harmonic transition-state theory on RPBE//rev-vdW-DF2 gives decomposition of adsorbed CCHCO to adsorbed CHC and adsorbed CO on the Ru(0001) surface a log10 of the forward rate coefficient in s⁻¹ at 200 °C of 5.0, a log10 of the forward rate coefficient in s⁻¹ at 300 °C of 6.6, a log10 of the forward rate coefficient in s⁻¹ at 400 °C of 7.7 and a log₁₀(k_−1/s⁻¹), reverse step, per site with θ = 1 for each reacting adsorbate, T = 300 °C of -2.4.
harmonic transition-state theory on rev-vdW-DF2 predicts that *SiH2N(CH3)2 → *SiHN(CH3)2 + *H over Mo(321) (remark: this method missed its lab check on barriers) has a log10 of the forward rate coefficient in s⁻¹ at 200 °C of 12.5, a log10 of the forward rate coefficient in s⁻¹ at 300 °C of 12.7, a log10 of the forward rate coefficient in s⁻¹ at 400 °C of 12.8 and a log₁₀(k_−1/s⁻¹), reverse step, per site with θ = 1 for each reacting adsorbate, T = 300 °C of 7.5.
harmonic transition-state theory on r2SCAN+rVV10//rev-vdW-DF2 gives the reaction Rh(CH2CHCHCH)(Cp)* → Rh(Cp)* + CH2CHCHCH* on Rh(111) (remark: the same calculation in rev-vdW-DF2 missed its lab check on barriers; the slab's lower magnetic state isn't used) a log10 of the forward rate coefficient in s⁻¹ at 200 °C of 11.4, a log10 of the forward rate coefficient in s⁻¹ at 300 °C of 11.7, a log10 of the forward rate coefficient in s⁻¹ at 400 °C of 11.9 and a log₁₀(k_−1/s⁻¹), reverse step, per site with θ = 1 for each reacting adsorbate, T = 300 °C of 11.0.
harmonic transition-state theory on RPBE//rev-vdW-DF2 gives decomposition of adsorbed SiH(CH3)2 to adsorbed SiHCH3 and adsorbed CH3 on the Ir(111) surface (remark: the path may rise further; only an estimate, as no saddle converged; a reactant or product has no intact minimum; further bonds break past the saddle) a log10 of the forward rate coefficient in s⁻¹ at 200 °C of 10.2, a log10 of the forward rate coefficient in s⁻¹ at 300 °C of 10.5 and a log10 of the forward rate coefficient in s⁻¹ at 400 °C of 10.7.